DFT results

Task: estimate the r2SCAN+rVV10 with HSE06 band edges result for the orthorhombic Sr$_{2}$PdO$_{3}$ (001)/tetragonal Th$_{2}$N$_{2}$Te (103) heterojunction.
Answer: valence offset (film less substrate) -1.57 eV and conduction offset (film less substrate) -1.58 eV

Q: What does r2SCAN+rVV10 with HSE06 band edges give for the cubic PbSe (100)/cubic SrTiO$_{3}$ (100) heterojunction?
A: The valence offset (film less substrate) is 2.64 eV and the conduction offset (film less substrate) is -0.384 eV.

Task: estimate the r2SCAN+rVV10 with HSE06 band edges result for the trigonal Si$_{3}$N$_{4}$ (10-10)/tetragonal SrWO$_{4}$ (001) heterojunction.
Answer: valence offset (film less substrate) 2.85 eV and conduction offset (film less substrate) 3.04 eV

Q: What does r2SCAN+rVV10 with HSE06 band edges give for P42/nmc ZrO2(100) on I-42d CaGeN2(001), fit 2?
A: The valence offset (film less substrate) is -1.26 eV and the conduction offset (film less substrate) is 0.422 eV.

Task: estimate the r2SCAN+rVV10 with HSE06 band edges result for the orthorhombic InS (010)/orthorhombic SnS (100) heterojunction.
Answer: valence offset (film less substrate) 0.217 eV and conduction offset (film less substrate) 0.876 eV

Q: What does r2SCAN+rVV10 with HSE06 band edges give for the orthorhombic PbO (100)/orthorhombic GeSe (100) heterojunction?
A: The valence offset (film less substrate) is -0.727 eV and the conduction offset (film less substrate) is 0.840 eV.

Q: What does r2SCAN+rVV10 with HSE06 band edges give for the hexagonal ZnS (10-10) [4H polytype]/tetragonal BaTiO$_{3}$ (100) heterojunction?
A: The valence offset (film less substrate) is -0.533 eV and the conduction offset (film less substrate) is -0.375 eV.

Task: estimate the r2SCAN+rVV10 with HSE06 band edges result for the SiC (110) [F-43m]/pyrochlore La$_{2}$Zr$_{2}$O$_{7}$ (110) heterojunction.
Answer: valence offset (film less substrate) 1.34 eV and conduction offset (film less substrate) -1.99 eV